Simulation summary

| compound | space group | case | functional | result | lab value |
|---|---|---|---|---|---|
| zinc-blende InP | F-43m | - | DFT-HSE06 | BTE-calculated κ_latt in the direction of easiest heat flow at 300 K (DFT-HSE06) 81.54 W/m·K | - |
| Sc2SbP | P6_3/mmc | - | DFT-r2SCAN | cell volume per atom 22 Å³/atom | - |
| YCu3O8Se2Cl | Pmmn | - | r2SCAN, with a whole hole | σ_abs at the first O K-edge XAS peak (FCH) 0.188 Mb; energy of the first absorption maximum at the oxygen K edge in the full-core-hole (FCH) approximation 529.63 eV; first inflection point of the O K-edge with a full core hole 530.9 eV; O K-edge XANES main peak position with a full core hole 532.5 eV | - |
| V5C2 (15-2) surface | C2/m | - | DFT-r2SCAN | γ_surf 3.1 J/m2 | - |
| Hf2ThN4 | Pnma | temperature: 300 | DFT-HSE06 | τ_4ph⁻¹/τ_tot⁻¹ for heat-carrying phonons at T = 300 K (HSE06, Boltzmann equation) 7.6 %; HSE06 BTE mean free path Λ50 at 50% thermal conductivity accumulation at 300 K 16.2 nm | - |
| Zn2HfO4 | C2/m | - | DFT-r2SCAN | bulk modulus K 111 GPa | - |
| In5Se5Br (010) surface | Pmn2_1 | - | DFT-r2SCAN | γ_surf 0.2 J/m2 | - |
| Pt2Te | Fm-3m | - | r2SCAN+rVV10 | calculated E_gap 0.0 eV | - |
| Aurivillius-phase strontium bismuth niobate | Cmc2_1 | - | r2SCAN+rVV10 | bulk modulus K 74 GPa | - |
| ZnAu2Mg3 (10-11) surface | P-3m1 | - | DFT-r2SCAN | γ_surf 1.0 J/m2 | - |
| In2GeTe | I-42d | - | DFT-r2SCAN | formation energy from the elements -0.3 eV per atom | - |
| coesite (silica) | - | - | PBEsol, quasi-harmonic to first order | orientationally averaged linear TEC α at T = 300 K (GGA-PBEsol) 0.8 ppm/°C; average αL (PBEsol, 300–1000 K) 2.2 ppm/°C; average Grüneisen parameter at 300 K (PBEsol) 0.10; PBEsol temperature derivative of pressure at constant volume at 300 K 0.21 MPa/K | Grüneisen parameter = 0.41 (coesite); SiO2 (amorphous): linear thermal expansion coefficient = 0.55 10⁻⁶/K (bulk) |